Computed values

[r2SCAN+rVV10] (0001) face of wurtzite-structure ZnO after hydroxylation, carrying 5.6 OH bridges per nm², surface O atom (bonded to 2 Zn, and to Zn of the adsorbate; 0.2 Å above the adsorbate-free surface's top heavy atom) beside the adsorbed product of the step O-ZnEt* + H2O → O-Zn(OH)* + C2H6 (earlier: ZnEt2 binds at O-H and loses Et as C2H6), surface coverage 0.92 nm⁻² (remark: the slab has an unscreened polarization field; the product may have lower forms): distance from O to its nearest bonded Zn neighbour = 2.03 Å, maximum O–Zn bond length = 2.04 Å, surface–adsorbate O–Zn bond length = 1.85 Å